Calculated properties

crystal	symmetry	case	expt.	functional	remark	result
CuI	P-3m1	-	CuI (γ, F-43m): hole mass = 1.4 m_e	SCAN	-	hole mass (harmonic mean over directions) 0.746 m_e
BeMg2SeS2	Cm	-	-	AM05	-	hole mass (harmonic mean over directions) 0.652 m_e
Y4Cu4O4Se3S	I4mm	-	-	DFT-PBEsol	-	hole mass (harmonic mean over directions) 0.575 m_e; shear modulus (Hill average) 41.92 GPa; Young's modulus (Hill average) 109.5 GPa; highest zone-centre vibration of the computed cell 595.1 cm⁻¹; energy of mixing from YCuOSe and YCuOS in the P4/nmm structure 1.320 meV/atom; Poisson's ratio (Hill average) 0.306
BaTiV2O8	P-3m1	-	-	DFT-PBEsol	doubtful	hole mass (harmonic mean over directions) 2.167 m_e
Sr2SnS3	C2/c	-	-	DFT-r2SCAN	doubtful	hole mass (harmonic mean over directions) 0.489 m_e
Cs4TeHI	I4mm	-	-	MS1	-	hole mass (harmonic mean over directions) 1.598 m_e
Lu2O7Zr2 pyrochlore	-	-	-	OFR2	-	hole mass (harmonic mean over directions) 1.246 m_e
KNbO3	Amm2	-	-	GLLB-SC	doubtful	hole mass (harmonic mean over directions) 1.965 m_e
AsMgP	No. 33	-	-	DFT-HSE06	doubtful	hole mass (harmonic mean over directions) 0.861 m_e
MoS3SeW	No. 12	two-dimensional structure, 3-layer	-	r2SCAN+rVV10	-	hole mass (harmonic mean over directions) 0.831 m_e
NNbO3Zr	No. 4	-	-	DFT-PBEsol	-	hole mass (harmonic mean over directions) 1.808 m_e; shear modulus (Hill average) 103.5 GPa; Young's modulus (Hill average) 268.3 GPa; Poisson's ratio (Hill average) 0.296; longitudinal speed of sound in a polycrystal 7.648 km/s
CdN6	No. 5	-	-	DFT-r2SCAN	-	hole mass (harmonic mean over directions) 2.270 m_e
Ag2MgSe4Sn	No. 121	-	-	DFT-r2SCAN	-	hole mass (harmonic mean over directions) 0.232 m_e
Fe2O6Sr	No. 162	-	-	DFT-r2SCAN	not the ground state	hole mass (harmonic mean over directions) 1.478 m_e; shear modulus (Hill average) 49.90 GPa; Young's modulus (Hill average) 130.8 GPa; elastic constant C11 225.9 GPa; elastic constant C12 97.71 GPa; elastic constant C13 72.26 GPa
BiRb3S4	No. 217	-	-	WC	-	hole mass (harmonic mean over directions) 2.181 m_e
Ba4Cu8Se3Te5	No. 6	-	-	DFT-PBEsol	-	hole mass (harmonic mean over directions) 0.289 m_e; energy of mixing from BaCu2Te2 and BaCu2Se2 in the Pnma structure 6.504 meV/atom
Mg4SSeTe2	No. 82	-	-	DFT-r2SCAN	-	hole mass (harmonic mean over directions) 0.769 m_e; shear modulus (Hill average) 16.46 GPa; Young's modulus (Hill average) 44.09 GPa; energy of mixing from Mg2SeTe and Mg2STe in the I-42d structure 1.050 meV/atom; Poisson's ratio (Hill average) 0.340; longitudinal speed of sound in a polycrystal 4.490 km/s
C3Ca3Se	No. 187	-	-	TASK	-	hole mass (harmonic mean over directions) 0.791 m_e
BeCl6GeKNa	No. 146	-	-	optB86b-vdW	-	hole mass (harmonic mean over directions) 3.861 m_e
Ca2O8Zr3	No. 12	-	-	DFT-r2SCAN	doubtful	hole mass (harmonic mean over directions) 2.018 m_e
FeOCl-type zirconium nitride chloride	-	two-dimensional structure, 3-layer	-	rVV10	-	hole mass (harmonic mean over directions) 0.483 m_e
AgInMg2S4	No. 8	-	-	DFT-HSE06	doubtful	hole mass (harmonic mean over directions) 0.900 m_e
ordered As2Te1.5S1.5	No. 8	-	-	vdW-DF-C09	-	hole mass (harmonic mean over directions) 0.780 m_e
BaSrMgS2I2	I4mm	-	-	DFT-r2SCAN	-	hole mass (harmonic mean over directions) 0.816 m_e; shear modulus (Hill average) 19.48 GPa; Young's modulus (Hill average) 49.31 GPa; energy of mixing from Ba2MgS2I2 and Sr2MgS2I2 in the I4/mmm structure 0.885 meV/atom; Poisson's ratio (Hill average) 0.265; longitudinal speed of sound in a polycrystal 3.744 km/s